Compound	Space group	Theory	Computed onset above band gap [eV]	Onset of direct absorption at 10 per μm [eV]	Direct absorption at 589 nm [per μm]	Efficiency of an ideal solar cell 0.5 μm thick by direct absorption [%]
AcPdRuO6	P-31c, no. 163	r2SCAN shifted to the HSE06 gap	0.02	2.80	0.00	11.8
Ce2PoO2	I4/mmm	r2SCAN shifted to the HSE06 gap	0.29	2.72	0.00	11.2
CaPbSe2	P4/mmm, no. 123	r2SCAN+rVV10 shifted to the HSE06 gap	0.25	1.99	13	26.4
AgPdF6	Cc, no. 9	r2SCAN shifted to the HSE06 gap	0.02	2.49	0.00	13.3
Cs2Ag2TiSe4	C222, no. 21	r2SCAN+rVV10 shifted to the HSE06 gap	0.59	3.02	0.00	6.5
Cs2CaPaS4	P2/m	r2SCAN+rVV10 shifted to the HSE06 gap	0.35	4.69	0.41	14.0
Cu2MnSiSe4	I-42m	r2SCAN shifted to the HSE06 gap	0.04	2.86	2.5	21.5
MnGe4Se5	I4, no. 79	r2SCAN shifted to the HSE06 gap	0.13	1.52	70	28.7
Ce2HTe2F	P-6m2, no. 187	r2SCAN shifted to the HSE06 gap	0.19	2.40	0.00	12.5
CaYCuSe3	P21/m, no. 11	r2SCAN shifted to the HSE06 gap	0.84	3.27	0.35	10.7
hafnium disulphide	P21/m, no. 11	r2SCAN shifted to the HSE06 gap	0.48	2.74	0.00	11.5
Cd4Te3S	Pmn21	r2SCAN+rVV10 shifted to the HSE06 gap	0.08	3.07	4.3	26.9
Cs4BeBi2	R-3m, no. 166	r2SCAN shifted to the HSE06 gap + SOC	0.50	2.10	10	20.4
NpS2Br2	C2/m, no. 12	r2SCAN+rVV10 shifted to the HSE06 gap	0.07	2.38	0.78	19.9
Fe2GaO2(BO3)	Pbam	r2SCAN+U shifted to the HSE06 gap	1.55	5.29	0.00	1.3
monoclinic SrBiO3	-	r2SCAN shifted to the HSE06 gap	0.83	2.07	20	11.3
Na3CuO2	Ibam, no. 72	r2SCAN shifted to the HSE06 gap	0.81	4.51	0.00	2.9
SrCa2Te3	P-3m1, no. 164	r2SCAN+rVV10 shifted to the HSE06 gap	1.04	3.46	0.00	1.3
Mg3As2	P42/nmc	r2SCAN shifted to the HSE06 gap	0.34	3.21	0.30	15.8
CeZrMoO6	P42nm, no. 102	r2SCAN+U shifted to the HSE06 gap	0.23	2.05	16	25.0
WPO5	P212121, no. 19	r2SCAN+U shifted to the HSE06 gap	0.54	1.55	46	12.9
Rb2Mg2BiSb	P4mm	r2SCAN shifted to the HSE06 gap + SOC	0.32	2.19	7.5	24.5
Tl2In2SnCl6	C2/m, no. 12	r2SCAN+rVV10 shifted to the HSE06 gap	0.47	3.28	0.00	3.7
MgTcCl6	C2/m	r2SCAN+rVV10 shifted to the HSE06 gap	0.49	3.12	0.00	5.5